Computed values

At the r2SCAN level, the (010) surface of Cd₂HgS₂Se (Imm2) (6.3 Å film) shows a surface energy of 0.4 J/m2.